Computed values

LaTa3O9 (C2/m) by r²SCAN → formation energy -3.30 eV per atom